DFT results

Crystal & Theory & Remark & Result \\
\hline
I4/mcm Mo5Si3(110) on I-42d CuInSe2(110) & r2SCAN+rVV10 & this method failed a lab check: work of separation & work of separation 2.16 J/m² \\
cubic RbAu(110)/cubic InP(110) heterojunction & r2SCAN+rVV10 with HSE06 band edges & - & valence offset (film less substrate) 0.676 eV; conduction offset (film less substrate) -0.526 eV \\
MAX-phase Ti₂AlN(0001)/fluorite ThO₂(111) junction & r2SCAN+rVV10 & - & shortest distance across 2.13 Å; interface dipole 2.88 eV \\
I-42m Cu2HgGeS4(001) on Pnma Sb2Se3(100) & r2SCAN+rVV10 & - & work of separation 0.319 J/m²; shortest distance across 2.47 Å; interface dipole 0.429 eV \\
Fm-3m Cu(111) on P-3m1 SrMg2Sb2(0001), fit 2 & r2SCAN+rVV10 with HSE06 band edges & this method failed a lab check: a barrier's change between two metals on one substrate & electron barrier 0.376 eV; hole barrier 0.919 eV \\
monoclinic Ni₃Sn₄(100)/tetragonal CdSiAs₂(110) junction & r2SCAN+rVV10 & - & shortest distance across 2.31 Å; interface dipole -0.404 eV \\
tetragonal FePt(001)/cubic KNiF₃(100) junction & r2SCAN+rVV10 & - & shortest distance across 2.08 Å; interface dipole 0.356 eV \\
tetragonal Sn(100)/cubic ScPtSb(110) junction & r2SCAN+rVV10 & - & shortest distance across 2.68 Å; interface dipole 0.0407 eV \\
fcc Ag(111)/orthorhombic BaPdS₂(010) junction, coincidence cell 3 & r2SCAN+rVV10 & this method failed a lab check: work of separation & work of separation 0.745 J/m² \\
fcc Rh(100)/monoclinic CuAl(001) junction & r2SCAN+rVV10 & - & work of separation 4.73 J/m²; shortest distance across 2.34 Å; contact potential 0.698 eV \\
interface of Ga₀.₅Al₀.₅N with GaN grown on GaN(0001) & HSE06 + SOC & this method failed a lab check: barrier for holes & hole barrier from the first layer into the second -0.331 eV \\
cubic SrF₂(110)/cubic GaAs(110) junction & r2SCAN+rVV10 & - & work of separation 0.652 J/m²; shortest distance across 2.03 Å; interface dipole -2.79 eV \\
hexagonal TaSi₂(101̄0)/monoclinic HgCdO₂(100) junction & r2SCAN+rVV10 & - & shortest distance across 1.64 Å; interface dipole -0.682 eV \\
MoTe2 on PtTeS & r2SCAN+rVV10 with HSE06 band edges & unreliable, as it has next to no gap & electron barrier from the lower sheet into the upper 1.16 eV \\
IrSi/GaAs(100) interface & DFT-r2SCAN & - & interface energy 1.51 J/m² \\
WSeS on HfS3 & HSE06 with r2SCAN's spin-orbit shift & - & calculated lower sheet's gap 1.94 eV; calculated upper sheet's gap 1.90 eV \\
rhombohedral MnTiO₃(011̄2)/trigonal SiO₂(101̄0) junction & r2SCAN+rVV10 & - & shortest distance across 1.62 Å \\
rhombohedral Ba₃Nb₂O₈(011̄2)/rhombohedral Cs₂O(101̄4) heterojunction, coincidence cell 2 & r2SCAN+rVV10 with HSE06 band edges & - & valence offset (film less substrate) -3.42 eV; conduction offset (film less substrate) 0.504 eV \\
Fm-3m Pd(100) on I4/mmm TiAl3(001) & r2SCAN+rVV10 & - & work of separation 5.79 J/m²; shortest distance across 2.53 Å; contact potential 0.988 eV \\
rhombohedral Y₂C(0001)/antifluorite Li₂O(111) junction & r2SCAN+rVV10 & - & shortest distance across 3.67 Å; interface dipole 1.14 eV \\
bcc Mo(110)/monoclinic Nb₆C₅(110) junction & r2SCAN+rVV10 & - & work of separation 4.48 J/m²; shortest distance across 2.15 Å; contact potential 1.20 eV \\
Fm-3m Ca(111) on Fm-3m Cu(111) & r2SCAN+rVV10 & - & work of separation 2.32 J/m²; shortest distance across 2.71 Å; contact potential -1.74 eV \\
tetragonal Ba₃SiO₅(112)/orthorhombic Ta₃N₅(001) junction & r2SCAN+rVV10 & - & work of separation 1.36 J/m²; shortest distance across 2.01 Å; interface dipole -2.97 eV \\
Ni(111)/Y₂SiO₅(001) & r2SCAN+rVV10 & - & spacing 2.00 Å \\